Simulation summary

compound & system & method & r(C···H) of the scissile bond in the transition structure [angstrom] & magnitude of the imaginary vibrational wavenumber at the saddle point, slab kept rigid [1/cm] & q$_{Bader}$(ads) at the TS [e] & ZPE correction to the forward barrier [eV] \\
\hline
the reaction Ir(CH2CHCH2)3* → Ir(CH2CHCH2)2(CH2CCH2)* + H* on Ir(211) precovered with 5.5 H per nm² & 1.82 nm² cell & rev-vdW-DF2 & 1.61 & 735 & -0.27 & -0.12 \\
CH$_{3}$CH(CH$_{3}$)OH* → CH$_{3}$C(CH$_{3}$)OH* + H* on Ru(0001) precovered with 2.9 PF$_{3}$/nm² & in-plane cell area 1.02 nm² & rev-vdW-DF2 & 1.52 & 841 & 0.03 & -0.16 \\